Simulation summary

Q: What does r2SCAN+rVV10//rev-vdW-DF2 give for CH3CH(CH2)CH3 adsorbed on Al/Ir-terminated IrAl(110) (remark: the same calculation in rev-vdW-DF2 missed its lab check)?
A: The formation energy (against CH4(g) and H2(g)) is 2.30 eV.

Task: estimate the HSE06 hybrid DFT result for interstitial O in amorphous In-Ga-Zn oxide (In:Ga:Zn = 4:1:1) (at a site where it rests at charge 0 as a peroxide ion, with O bonded to In at 2.10 Å, In at 2.37 Å, and O bonded to In at 2.23 Å, In at 2.28 Å) (remark: a learned potential made the glass; not checked against measurements, and a related check on crystals missed; the RPA puts such levels lower in energy; one site in one model).
Answer: transition level below conduction band (0/-2) 0.93 eV

Q: What does PBE0-D3(BJ)//ωB97X-D3(BJ) give for the gas-phase EI fragmentation of GeH2(CF3) giving [GeH2]⁺ (a loose complex of fragments) + CF3 + 2e⁻ (remark: not checked against measurements)?
A: The thermochemical threshold energy at 0 K is 10.87 eV.

Task: estimate the harmonic transition-state theory on RPBE//rev-vdW-DF2 result for the reaction HF* → F* + H* on Rh(111) precovered with 13.9 F per nm² (1.01 nm² cell) (remark: an adsorbed atom has sunk below the surface; the products may have a lower form, or attract).
Answer: log10 of the backward rate constant in s⁻¹ (300 °C, per site at unit coverages) 12.5

Q: What does transition-state theory on rev-vdW-DF2//r2SCAN+rVV10 (no better than guessing on published processes) give for the initial uptake of RuO4 after the inhibitor thiophene (100 Pa; a full layer wherever it stays) on adsorbate-free Ru(0001) against model SiOCH (methylated a-SiO2, 2.8 Si-bound CH3 and 1.4 OH per square nanometre) (precursor supplied at 10 Pa) (remark: this method missed its lab check on sticking probabilities; first steps on ideal surfaces, not a film's selectivity; one patch of a glass that a learned potential made; the slab may have a lower form; this approach missed its lab check on selectivity; uptake on Ru(0001) may be too high; uptake on SiOCH may be too low)?
A: The log10 of the uptake rate on Ru(0001) over that on SiOCH (150 °C) is 13.8, the log10 of the uptake rate on Ru(0001) over that on SiOCH (250 °C) is 11.9 and the log10 of the uptake rate on Ru(0001) over that on SiOCH (350 °C) is 10.6.

Task: estimate the scalar-relativistic r2SCAN result for the isolated neutral N–Au diatomic system (Φ = V/V_C, with V_C the bare-nucleus Coulomb repulsion, lowest electronic state found) (remark: not checked against measurements).
Answer: screening function (1.8 Å apart) -0.000512

Task: estimate the B3LYP-D4/C-PCM result for the second intermediate in the aqueous cleavage of the Si-O bond of Si(C3H7)(OH)2-OSiH3 (a cluster model of a low-k film or a silane's monolayer) by HF (3 further explicit waters, etchant at 1 mol/L, associative path; at this point: adduct).
Answer: Si-O distance (bond to the leaving group) 2.008 Å, Si-F distance (new bond) 1.705 Å and angle between the new bond and the bond to the leaving group 173 degrees

Task: estimate the PBE0-D3(BJ)//ωB97X-D3(BJ) result for the gas-phase DEA reaction RuOBr4 + e⁻ → RuBr4⁻ + O (remark: not checked against measurements; a ground state's spin is unsure).
Answer: thermochemical threshold energy at 0 K -0.75 eV

Q: What does r2SCAN+rVV10 + transition-state theory with a kT/h prefactor give for a C dangling bond (backed by three Si) near the interface of SiO2 on the polar faces of 4H-SiC (0.8 Å into the 4H-SiC from interface 2, the C face, (000-1), of 4H-SiC against SiO2, total charge 0, reaction: among the atoms of C• + HCl, a step that breaks Cl-H and forms Si-Cl and O-H) (remark: one path at one site in one model; a more direct path may be much lower; not checked against measurements)?
A: The log10 of the zero-point-corrected forward rate per second (at 125 °C) is -6.5, the log10 of the zero-point-corrected forward rate per second (at 400 °C) is 1.7, the log10 of the zero-point-corrected reverse rate per second (at 125 °C) is 10.6 and the log10 of the zero-point-corrected reverse rate per second (at 400 °C) is 11.8.

Task: estimate the one-shot HSE06 on r2SCAN+rVV10 orbitals and geometries result for a slab model of the orthorhombic Pca21 ZrO2 (011) surface (free-standing, 8 cation layers) (c as the polar axis, uptake of 2 H2O per surface in a 38 Å² cell) (remark: this method missed its lab check; it may have no barrier to the lower form; sensitive to the arrangement of H; only metastable; the k-mesh can miss a band edge).
Answer: ionisation energy (from the bulk band edge, polarization's positive face) 5.61 eV and ionisation energy (from the bulk band edge, polarization's negative face) 7.67 eV

Task: estimate the RPBE at r2SCAN's lattice result for a vacancy of O next to interstitial H in HfSiO4 (I41/amd) (charge -3, C1 symmetry).
Answer: bond length H-Si (at the defect) 1.729 Å

Task: estimate the RPBE//r2SCAN+rVV10 result for the reaction H2S(g) → S(surface) + H2(g) on S-covered Al(111) at a coverage of 7.3 S atoms/nm², starting from the clean surface (0.83 nm² supercell) (remark: r2SCAN+rVV10 missed its lab check; a rebuilt layer, which a real surface needn't reach).
Answer: mean reaction energy (from zero up to this coverage) -1.27 eV

Q: What does RPBE on rescaled r2SCAN geometries give for a free-standing 1.19 nm thick (10-10) film of Os (P63/mmc) (10 atomic layers, both faces Os-terminated and cut 0.79 Å above the next layer) (remark: functionals differ widely on its moments)?
A: The density of states at the Fermi level is 0.993 states/(eV atom).

Q: What does HSE06 + Boltzmann transport with a constant mean free path give for MoNiP2 (P63/mmc) (r2SCAN structure) (remark: the same calculation in r2SCAN missed its lab check; the mean Hall coefficient's sign depends on the scattering that is assumed)?
A: The ordinary weak-field Hall coefficient at 295 K (negative if electron-like) (field along a) is 3.37 ×10⁻¹⁰ m³/C, the ordinary weak-field Hall coefficient at 295 K (negative if electron-like) (field along c) is -13.1 ×10⁻¹⁰ m³/C and the ordinary weak-field Hall coefficient at 295 K (negative if electron-like) (averaged over directions) is -2.12 ×10⁻¹⁰ m³/C.

Q: What does r2SCAN meta-GGA give for an In atom (bonded to 6 O; 3.88 Å from the defect) at an O vacancy holding one H (charge -1; as H on metal; the missing O was bonded to 3 Ga; nearest metals Ga at 1.8 Å, Ga at 1.9 Å, Ga at 2.2 Å, Ga at 3.3 Å and Ga at 3.9 Å) in amorphous oxide of In and Ga in the atomic ratio 1:5 (remark: not checked against measurements; a learned potential made the glass; metals trap two of the electrons, and in HSE06 such forms are almost never as stable as charge +1; without the cell's charged background, about 0.2 eV higher per unit of positive charge; with the core hole its sign may differ)?
A: The initial-state In 1s binding-energy shift (relative to its element's mean in the defect-free film) is -0.27 eV and the initial-state In 1s binding-energy shift (relative to the same atom without the defect) is 0.05 eV.

Task: estimate the DFT (PBEsol) result for the polar Pca2₁ phase of Hf0.5Zr0.5O2 with 12.5 cat.% Y and 12.5 cat.% Nb (at zero stress, single quasirandom Hf12Zr12Y4Nb4O64 supercell without domain walls, tensor axes: 1 long axis, 3 along P (P = 0 in fluorite)) (remark: not checked against measurements).
Answer: elastic constant C44 80 GPa, elastic constant C55 78 GPa and elastic constant C66 116 GPa

Q: What does r2SCAN-D4//PBE0-D3(BJ) give for the gas-phase reaction CH3OH → HCHO + H2 (remark: the same calculation in ωB97M-V missed its lab check on main-group barriers)?
A: The activation enthalpy at 298 K (one step) is 351.8 kJ/mol.

Q: What does PBEsol ΔSCF on r2SCAN+rVV10 geometries give for a Si atom (bonded to 4 H, and to 2 Cu of the surface) of intact adsorbed SiH4 on bare (111)-oriented copper surface (surface coverage 1.14 nm⁻²) (remark: its lab check passed, but had no case like this)?
A: The core-level Si 2p3/2 binding energy (from the Fermi level, calibrated to one measured line) is 100.12 eV.

Task: estimate the HSE06 hybrid DFT result for the C(Si)–Mg(Si) complex in alpha-quartz silica (P3_221) (charge -1, spin 1/2, about C1 symmetry, nucleus: Si with 4 O at 1.56 to 1.65 Å, 4.66 Å from the atom with the most spin) (remark: the isotropic part lacks core polarization).
Answer: isotropic ²⁹Si hyperfine coupling a -1.16 MHz and axial ²⁹Si hyperfine coupling b (A∥ = a + 2b) -0.24 MHz

Task: estimate the RPBE-D3//r2SCAN+rVV10 result for AlN(0001) with NH2 on three of every four top Al atoms and NH3 on the fourth, with adsorbed PH3 (1.00 intact molecules per nm²) (remark: not checked against measurements; the slab has an unscreened polarization field).
Answer: adsorption energy (negative if bound) -0.22 eV

Q: What does optB86b-vdW give for a parallel bilayer of BN in Ab Bc stacking (at -1% biaxial strain, sites lettered from the bottom, anions in capitals) (remark: not checked against measurements; sensitive to the choice of valence shells)?
A: The interlayer spacing between the facing atomic planes is 3.265 Å.

Task: estimate the HSE06 on r2SCAN+rVV10 geometries result for Al in place of Hf paired with a vacancy of O at the 180° domain wall on (010) in polar orthorhombic (Pca21) Hf0.5Zr0.5O2 (with the tetragonal pattern kept and the polar layers in register, cations ordered in planes that alternate along c, charge +1, defect at (0, 0, 0) and (-0.25, -0.25, 0.25) of the non-polar parent's cell, 3-fold O site, one defect per 53 Å² of wall) (remark: not checked against measurements; the wall slides freely from some places; uncorrected for its images' field, which can attract the wall).
Answer: binding energy to the wall (positive if they attract) 1.110 eV

Task: estimate the harmonic transition-state theory on rev-vdW-DF2 result for the reaction Si2H6* + Br* → SiH3SiH2* + HBr* on Si-terminated hexagonal MoSi2(10-11) (remark: this method missed its lab check on barriers; the surface itself rearranges).
Answer: log10 of the forward rate constant in s⁻¹ (200 °C, per site at unit coverages) -4.1, log10 of the forward rate constant in s⁻¹ (300 °C, per site at unit coverages) -1.3 and log10 of the forward rate constant in s⁻¹ (400 °C, per site at unit coverages) 0.7

Task: estimate the PBE0-D3(BJ)//ωB97X-D3(BJ) result for an intermediate in the gas-phase ligand metathesis IrF6 + Al(C2H5)3 → Ir(C2H5)F5 + Al(C2H5)2F (quartet, whose only reacting bonds are the old Ir-F and the new Al-F) (remark: not checked against measurements; strong spin-orbit coupling is left out).
Answer: enthalpy at 298 K relative to the separated reactants -299.2 kJ/mol